Computed values

Calculations on an unsupported (1̄01) nanosheet comprising 8 cationic layers of m-HfO₂ (P21/c) (with 2 adsorbed H₂O per face in a 35 Å² surface unit cell) with r2SCAN+rVV10 (remark: this method missed its lab check) yield a specific surface energy (mean of both faces, relative to the crystal and free H2O at 0 K) of 0.24 J/m² and a mean H₂O uptake energy per molecule, relative to the adsorbate-free film (negative if downhill) of -1.742 eV.
With rev-vdW-DF2, we obtain for BN* dissociation to B* and N* on the Si-terminated NbSi₂(101̄2) surface (remark: the surface itself rearranges) a B–N distance in the transition state, breaking bond of 2.10 Å, a magnitude of the imaginary frequency at the transition state in the rigid-slab approximation of 271 1/cm, a net QTAIM charge on the adsorbate in the transition state of -2.73 e and a ZPE difference between transition state and initial state of -0.06 eV.
With PBEsol ΔSCF on r2SCAN+rVV10 geometries, we obtain for an O atom (in Cl3HMoO; bonded to H and Mo; accepting an H bond from O) of the adsorbed product of the step O-MoCl4* + H2O → O-MoCl3(OH)* + HCl (earlier: MoCl5 binds at O-H and loses Cl as HCl) on (0001)-oriented α-Al₂O₃ with its surface hydroxylated to 15.3 bridging OH per nm² (at a coverage of 0.73/nm²) (remark: its lab check passed, but had no case like this; the product may have lower forms) an O 1s BE (vs. E_vac of the adsorbate-free surface, one-point calibration to experiment) of 535.72 eV and an O 1s CLS relative to the substrate component of 1.38 eV.
Calculations on CH₃CHO adsorbed on the Al-terminated RuAl(100) surface with RPBE//rev-vdW-DF2 (remark: the same calculation in rev-vdW-DF2 missed its lab check) yield a binding energy to the surface (negative if bound) of -1.03 eV and a formation energy w.r.t. CH₄(g) + H₂O(g) + H₂(g) of 1.67 eV.